Within r2SCAN+rVV10 on r2SCAN geometries, cleavage on the (100) plane of PtAl2 in Fm-3m (fluorite-type structure, with a stepped cut in a cell of 4.17 × 8.34 Å) (remark: not checked against measurements) is found to have a relaxed W_sep (two-surface total, lowest-energy r2SCAN geometry found) of 3.85 J m⁻².
Within r2SCAN meta-GGA, cleavage through a sheet of Ti on Ru sites in the (0001) plane of Ru in P63/mmc (3.95 Ti per nm² or 1 per 4 primitive cells of the plane, neutral cell, cut between atomic planes 2.13 Å apart) (remark: not checked against measurements) is found to have a relaxed work of separation W_sep (both surfaces combined) of 5.60 J m⁻².
Cleavage along the (111) plane of TiC in Fm-3m, No. 225 (cut with steps, periodic cell with sides 6.12 and 6.12 Å and included angle 60°) was studied in r2SCAN+rVV10 on r2SCAN geometries (remark: not checked against measurements; r2SCAN probably overstates the clean faces' magnetism), where its relaxed W_sep (two-surface total, lowest-energy r2SCAN geometry found) equals 6.87 J m⁻².
Within RPBE on rescaled r2SCAN geometries, cleavage along the (110) plane of Cu in Fm-3m, No. 225 (fracture between adjacent planes of atoms initially 1.26 Å apart) (remark: not checked against measurements) is found to have an ideal work of separation to form two surfaces relaxed with (1×1) periodicity of 2.63 J m⁻², a rigid decohesion energy (sum over both surfaces, no relaxation) of 2.71 J m⁻² and a σ_max of the rigid traction–separation curve (estimated at the r²SCAN peak position) of 17.5 GPa.
Cleavage on the (11-20) plane of TaN in P-6m2 (WC-type structure, cut between atomic planes 1.47 Å apart, with Ta and N outermost on both sides) was studied in PBEsol on rescaled r2SCAN geometries (remark: not checked against measurements), where its ideal work of separation to form two surfaces relaxed with (1×1) periodicity equals 6.93 J m⁻², its rigid decohesion energy (sum over both surfaces, no relaxation) equals 8.10 J m⁻² and its σ_max of the rigid traction–separation curve (estimated at the r²SCAN peak position) equals 66.8 GPa.
Within PBEsol on rescaled r2SCAN geometries, cleavage on the (211) plane of NiAl in Pm-3m (with a stepped cut in a cell of 4.95 × 8.09 Å) (remark: not checked against measurements) is found to have a relaxed W_sep (two-surface total, lowest-energy r2SCAN geometry found) of 4.22 J m⁻².
Within RPBE on rescaled r2SCAN geometries, cleavage along the (100) plane of TiSi2 in Fddd, No. 70 (C54-type structure, setting with b < a < c, cleavage between layers 0.62 Å apart, Si termination on both faces) (remark: not checked against measurements) is found to have an ideal work of separation to form two surfaces relaxed with (1×1) periodicity of 3.43 J m⁻², a rigid decohesion energy (sum over both surfaces, no relaxation) of 3.65 J m⁻² and a σ_max of the rigid traction–separation curve (estimated at the r²SCAN peak position) of 24.6 GPa.
Within r2SCAN+rVV10 on r2SCAN geometries, cleavage along the (211) plane of Al in Fm-3m, No. 225 (fracture between adjacent planes of atoms initially 0.81 Å apart) (remark: not checked against measurements) is found to have an ideal work of separation to form two surfaces relaxed with (1×1) periodicity of 2.52 J m⁻², a rigid decohesion energy (sum over both surfaces, no relaxation) of 2.56 J m⁻² and a σ_max of the rigid traction–separation curve (estimated at the r²SCAN peak position) of 14.6 GPa.